First-principles data

1. gaseous ClOF, name: fluorooxochlorine: G0W0@ωB97X-D3(BJ)//ωB97X-D3(BJ) (remark: not checked against measurements) ionisation energy of occupied level 7, counted from the highest, degenerate levels grouped 25.4 eV, ionisation energy of occupied level 8, counted from the highest, degenerate levels grouped 34.5 eV, ionisation energy of occupied level 9, counted from the highest, degenerate levels grouped 38.3 eV
2. gaseous SiF3(NEt2), name: (diethylamino)trifluorosilane: G0W0@ωB97X-D3(BJ)//ωB97X-D3(BJ) ionisation energy of occupied level 7, counted from the highest, degenerate levels grouped 15.0 eV, ionisation energy of occupied level 8, counted from the highest, degenerate levels grouped 15.1 eV, ionisation energy of occupied level 9, counted from the highest, degenerate levels grouped 15.3 eV, ionisation energy of occupied level 10, counted from the highest, degenerate levels grouped 15.6 eV, ionisation energy of occupied level 11, counted from the highest, degenerate levels grouped 15.7 eV, ionisation energy of occupied level 12, counted from the highest, degenerate levels grouped 16.4 eV